| Formula | Case | Method | Remark | Energy barrier with respect to the adsorbed state [eV] | ETS relative to the separated reactants [eV] |
|---|---|---|---|---|---|
| amorphous Si3N4 (4.3 NH2 and 4.3 NH per nm²) with MoO2Br2 chemisorbed at a surface N-H site as N-MoO2Br* after loss of HBr | reaction MoO2Br* + H2 → MoHOBr(OH)*, supercell area of 1.16 nm² | HSE06-D3(BJ)//r2SCAN+rVV10 | not checked against measurements; a lower path may exist; its edge-sharing tetrahedra may be unusually reactive; one patch of a glass that a learned potential made; the precursor's own reaction is doubtful; the slab has a lower form | 2.08 | 1.95 |